[r2SCAN+rVV10] IrCuKBr6 (space group C2, No. 5): Cu-site μ_spin magnitude (incl. SOC) = 0.47 μ_B, spin contribution to the total magnetic moment with SOC = 0.97 μB per formula unit
[r2SCAN+U] BaPuV2O8 (space group C2/m): Pu-site μ_spin magnitude (incl. SOC) = 3.35 μ_B, spin contribution to the total magnetic moment with SOC = 3.84 μB per formula unit
[r2SCAN] CrSbTe (space group P213, No. 198): Cr-site μ_spin magnitude (incl. SOC) = 3.17 μ_B, Sb-site μ_spin magnitude (incl. SOC) = 0.18 μ_B, spin contribution to the total magnetic moment with SOC = 3.01 μB per formula unit
[r2SCAN+U] CaCoTe2O8 (space group Cmmm): Co-site μ_spin magnitude (incl. SOC) = 2.63 μ_B
[r2SCAN] NpBa2N3 (space group Cmme, No. 67): Np-site μ_spin magnitude (incl. SOC) = 1.26 μ_B
[r2SCAN] AgAu2O4 (space group I41/a): Ag-site μ_spin magnitude (incl. SOC) = 0.39 μ_B, spin contribution to the total magnetic moment with SOC = 0.99 μB per formula unit
[r2SCAN+rVV10] UCs4S4 (space group I-42m, No. 121): U-site μ_spin magnitude (incl. SOC) = 1.64 μ_B, spin contribution to the total magnetic moment with SOC = 1.92 μB per formula unit
[r2SCAN] Mg2Rh3Te (space group P-3m1): Rh-site μ_spin magnitude (incl. SOC) = 0.22 μ_B, spin contribution to the total magnetic moment with SOC = 0.65 μB per formula unit